First-principles data

According to PET-OMat-S (machine-learned potential), orthorhombic BaSrCdAs$_{2}$ in Cmc2$_{1}$ (-2% biaxial strain in the (001) plane) has a lowest ω$_{opt}$(Γ) (< 0 if imaginary) of 59.03 cm-1. According to HSE06 hybrid DFT, tetragonal YAg$_{3}$P in P4mm (remark: doubtful: it includes the strain energy of another functional's geometry) has a ΔH$_{f}$ of -0.42 eV atom⁻¹. According to GGA-PBEsol, tetragonal MgHfN$_{2}$ in I4$_{1}$/amd (+3.6% uniaxial strain along [100]) has an energy difference ΔE with respect to the unstrained lattice of 14.71 meV/atom and a uniaxial tensile stress (negative in compression) of 11.36 GPa. At the v2-sregTM level, Ca2AuO2Cl in R-3m (remark: doubtful) shows a harmonic mean of the directional hole effective masses of 7.341 m₀. According to GGA-PBEsol, orthorhombic VCo$_{5}$ in Cmmm (remark: doubtful) has a D(E) averaged from about 0.2 eV below to about 0.2 eV above E$_{F}$ of 1.209 states/eV per atom, a spin polarization near the Fermi level of -36.14 %, a G$_{H}$ of 125.7 GPa, a modulus of elasticity (Hill average) of 320.1 GPa, a highest spin moment of any atom of 1.211 μ_B and a Poisson's ratio (Hill) of 0.273. At the GGA-PBEsol level, orthorhombic CdCu$_{2}$O$_{3}$ in Pmmn shows a highest phonon frequency at q = 0 for the cell used in the calculation of 571.2 cm-1. According to HSE06 hybrid DFT, tetragonal MgBeZn$_{2}$O$_{4}$ in I$\bar{4}$2m has a calculated lowest direct band-gap energy E$_{dir}$ of 3.957 eV. At the MS0 level, tetragonal Mg$_{3}$BN$_{3}$ in P4/mmm (+1.2% uniaxial strain along [001]) shows an energy difference ΔE with respect to the unstrained lattice of 1.137 meV/atom and a uniaxial tensile stress (negative in compression) of 3.181 GPa. At the GGA-PBEsol level, BaNiCu2 in R3m (remark: without LO-TO splitting) shows a maximum zone-center phonon frequency (no LO-TO splitting) of 247 cm-1. At the GGA-PBEsol level, monoclinic Pb$_{4}$Se$_{2}$STe in Cm (+2% uniaxial strain along [001], other dimensions held) (remark: without LO-TO splitting) shows a maximum zone-center phonon frequency (no LO-TO splitting) of 170 cm-1. At the DFT-LDA level, cubic HgTl in Pm$\bar{3}$m shows a D(E) averaged from about 0.2 eV below to about 0.2 eV above E$_{F}$ of 0.473 states/eV per atom and a mean Fermi speed of 12.12 10⁵ m/s. According to HSE06 hybrid DFT, tetragonal GeTe$_{2}$ in P4$_{1}$2$_{1}$2 has a calculated lowest direct band-gap energy E$_{dir}$ of 1.670 eV. At the optB86b-vdW level, MgZn2O3 in P-3m1 shows a volume per atom of 9.8 A^3/atom. At the SevenNet-l3i5 (machine-learned potential) level, tetragonal SrAuSn in P4/nmm shows a lowest ω$_{opt}$(Γ) (< 0 if imaginary) of 21.65 cm-1. According to r2SCAN+SOC, monoclinic Rb$_{2}$PdHg$_{2}$Cl$_{8}$ in C2/m (+2.25% shear strain between [010] and [001]) has an energy difference ΔE with respect to the unstrained lattice of 0.185 meV/atom and a shear stress of 0.094 GPa. According to HSEsol, YIr2Al3 in P6/mmm has a D(E) averaged from about 0.2 eV below to about 0.2 eV above E$_{F}$ of 0.439 states/eV per atom.